MACE-MPA-0 (machine-learned potential) gives Ti3In5 (Pmmm) a VRH shear modulus G of 37.75 GPa, an E_VRH of 98.29 GPa, a ν_VRH of 0.302, a polycrystalline longitudinal sound velocity of 4.239 km/s, a transverse acoustic velocity v_T in polycrystalline form of 2.258 km/s and an elastic Debye temperature θ_D of 276.1 K. MACE-MPA-0 (machine-learned potential) predicts that Sc3Ag2Zn (P4/mmm) has a VRH shear modulus G of 34.26 GPa, an E_VRH of 88.05 GPa, a second-order elastic constant C11 of 92.23 GPa, a second-order elastic constant C12 of 54.15 GPa, a second-order elastic constant C13 of 56.05 GPa and a second-order elastic constant C33 of 98.51 GPa. PET-OMAD-S (machine-learned potential) predicts that Ag4Pt2GaSi (P-6m2) has a VRH shear modulus G of 31.57 GPa, an E_VRH of 87.63 GPa, a second-order elastic constant C11 of 190.9 GPa, a second-order elastic constant C12 of 151.7 GPa, a second-order elastic constant C13 of 93.93 GPa and a second-order elastic constant C33 of 149.0 GPa. PET-MAD-S 1.6 (machine-learned potential) predicts that MgGa2SnN4 (Pmm2) has a VRH shear modulus G of 82.44 GPa, an E_VRH of 209.0 GPa, a ν_VRH of 0.268, a polycrystalline longitudinal sound velocity of 6.854 km/s, a transverse acoustic velocity v_T in polycrystalline form of 3.860 km/s and an elastic Debye temperature θ_D of 548.0 K. PBEsol gives CdAs2 (I4_122) (P = 1.5 GPa) a VRH shear modulus G of 20.19 GPa, an E_VRH of 53.71 GPa, a second-order elastic constant C11 of 56.76 GPa, a second-order elastic constant C12 of 46.81 GPa and a second-order elastic constant C13 of 45.23 GPa. SevenNet-l3i5 (machine-learned potential) gives NaLaTi2O6 (R3) a VRH shear modulus G of 42.46 GPa, an E_VRH of 114.3 GPa, a second-order elastic constant C11 of 248.3 GPa, a second-order elastic constant C12 of 110.8 GPa, a second-order elastic constant C13 of 60.55 GPa and a second-order elastic constant C33 of 180.8 GPa. EAM (force field) predicts that Ta5W3 (Cmmm) has a VRH shear modulus G of 92.17 GPa, an E_VRH of 243.9 GPa, a ν_VRH of 0.323, a polycrystalline longitudinal sound velocity of 4.463 km/s, a transverse acoustic velocity v_T in polycrystalline form of 2.281 km/s and an elastic Debye temperature θ_D of 295.5 K. PET-OMAD-S (machine-learned potential) predicts that W2Ru3Cu3 (Amm2) has a VRH shear modulus G of 103.2 GPa, an E_VRH of 273.8 GPa, a ν_VRH of 0.326, a polycrystalline longitudinal sound velocity of 5.426 km/s, a transverse acoustic velocity v_T in polycrystalline form of 2.758 km/s and an elastic Debye temperature θ_D of 389.6 K. PBEsol predicts that InGa5NP4As (R3) has a VRH shear modulus G of 49.05 GPa, an E_VRH of 123.8 GPa, a second-order elastic constant C11 of 155.7 GPa, a second-order elastic constant C12 of 56.30 GPa, a second-order elastic constant C13 of 42.13 GPa and a second-order elastic constant C33 of 187.6 GPa. PET-OMat-S (machine-learned potential) predicts that Ba2NiZnAs2 (P-6m2) has a VRH shear modulus G of 27.23 GPa, an E_VRH of 67.45 GPa, a second-order elastic constant C11 of 86.87 GPa, a second-order elastic constant C12 of 30.30 GPa, a second-order elastic constant C13 of 21.14 GPa and a second-order elastic constant C33 of 71.69 GPa. SevenNet-l3i5 (machine-learned potential) predicts that Cu5ZnSe (P4/mmm) has a VRH shear modulus G of 29.36 GPa, an E_VRH of 80.17 GPa, a second-order elastic constant C11 of 124.4 GPa, a second-order elastic constant C12 of 82.37 GPa, a second-order elastic constant C13 of 83.18 GPa and a second-order elastic constant C33 of 150.3 GPa. r2SCAN predicts that VPSe (Immm) (remark: doubtful) has a VRH shear modulus G of 85.67 GPa, an E_VRH of 207.9 GPa, a ν_VRH of 0.214, a polycrystalline longitudinal sound velocity of 6.401 km/s, a transverse acoustic velocity v_T in polycrystalline form of 3.863 km/s and an elastic Debye temperature θ_D of 509.9 K. PET-OMat-S (machine-learned potential) predicts that PdAuPtSn2 (P3m1) has a VRH shear modulus G of 12.81 GPa, an E_VRH of 36.97 GPa, a second-order elastic constant C11 of 136.1 GPa, a second-order elastic constant C12 of 103.5 GPa, a second-order elastic constant C13 of 81.50 GPa and a second-order elastic constant C33 of 175.9 GPa. vdW-DF-cx predicts that Rb2NaMgF6 (Fm-3m) has a VRH shear modulus G of 21.75 GPa, an E_VRH of 54.83 GPa, a second-order elastic constant C11 of 77.90 GPa, a second-order elastic constant C12 of 18.24 GPa, a second-order elastic constant C44 of 17.58 GPa and a ν_VRH of 0.260. MACE-MPA-0 (machine-learned potential) predicts that TiNb4AlC2 (P-6m2) has a VRH shear modulus G of 54.08 GPa, an E_VRH of 147.4 GPa, a second-order elastic constant C11 of 262.0 GPa, a second-order elastic constant C12 of 166.9 GPa, a second-order elastic constant C13 of 115.4 GPa and a second-order elastic constant C33 of 288.6 GPa. PET-OMat-S (machine-learned potential) predicts that ZrPtGe (P63mc) has a VRH shear modulus G of 57.51 GPa, an E_VRH of 151.6 GPa, a ΔE relative to F-43m of 65.06 meV per atom, a ν_VRH of 0.318, a polycrystalline longitudinal sound velocity of 4.444 km/s and a transverse acoustic velocity v_T in polycrystalline form of 2.295 km/s. GFN1-xTB (tight binding) predicts that CaZnGa4O8 (F-43m) has a VRH shear modulus G of 33.94 GPa, an E_VRH of 91.41 GPa, a largest normal-mode wavenumber at the simulation cell's Brillouin-zone center of 545.9 cm-1, a ν_VRH of 0.347, a polycrystalline longitudinal sound velocity of 5.226 km/s and a transverse acoustic velocity v_T in polycrystalline form of 2.531 km/s. Stillinger-Weber (force field) gives Cd2Hg3S3Se2 (Imm2) a VRH shear modulus G of 27.30 GPa, an E_VRH of 71.12 GPa, a ν_VRH of 0.303, a polycrystalline longitudinal sound velocity of 3.749 km/s, a transverse acoustic velocity v_T in polycrystalline form of 1.994 km/s and an elastic Debye temperature θ_D of 223.5 K. PBEsol gives CuHg2GaSe4 (I-42m) a VRH shear modulus G of 20.24 GPa, an E_VRH of 54.57 GPa, a second-order elastic constant C11 of 74.17 GPa, a second-order elastic constant C12 of 50.58 GPa, a second-order elastic constant C13 of 52.52 GPa and a second-order elastic constant C33 of 79.29 GPa. PBEsol predicts that Sn4Pb2SeTe5 (P3m1) has a VRH shear modulus G of 29.40 GPa, an E_VRH of 73.11 GPa, a second-order elastic constant C11 of 85.08 GPa, a second-order elastic constant C12 of 20.70 GPa, a second-order elastic constant C13 of 36.65 GPa and a second-order elastic constant C33 of 68.73 GPa. PET-OMat-S (machine-learned potential) predicts that Mo2RhNi (P4/mmm) has a VRH shear modulus G of 106.9 GPa, an E_VRH of 279.8 GPa, a second-order elastic constant C11 of 312.4 GPa, a second-order elastic constant C12 of 232.6 GPa, a second-order elastic constant C13 of 187.5 GPa and a second-order elastic constant C33 of 359.1 GPa. SevenNet-0 (machine-learned potential) gives Li3TaS3Te (R3m) a VRH shear modulus G of 8.14 GPa, an E_VRH of 20.06 GPa, a second-order elastic constant C11 of 21.77 GPa, a second-order elastic constant C12 of 5.73 GPa, a second-order elastic constant C13 of 9.04 GPa and a second-order elastic constant C33 of 21.66 GPa. PBEsol predicts that Mg4Cu4AsP3 (I4mm) has a VRH shear modulus G of 43.55 GPa, an E_VRH of 113.4 GPa, a largest normal-mode wavenumber at the simulation cell's Brillouin-zone center of 325.0 cm-1, a mixing energy relative to MgCuAs and MgCuP in the P4/nmm structure of 4.034 meV per atom, a ν_VRH of 0.302 and a polycrystalline longitudinal sound velocity of 5.686 km/s. PET-OMat-S (machine-learned potential) predicts that K2CaCdBi2 (P-4m2) has a VRH shear modulus G of 10.17 GPa, an E_VRH of 25.53 GPa, a second-order elastic constant C11 of 36.35 GPa, a second-order elastic constant C12 of 7.23 GPa, a second-order elastic constant C13 of 10.47 GPa and a second-order elastic constant C33 of 27.56 GPa.